Simulation summary

Task: estimate the PBEsol result for trigonal Pd2Cu2InSnBi2 [P3m1] (1:1 superlattice).
Answer: formation energy per atom -0.19 eV per atom